monoclinic KMo2Cl3F4 [#5]; DFT (r2SCAN); net magnetization: 0.0 Bohr magnetons per atom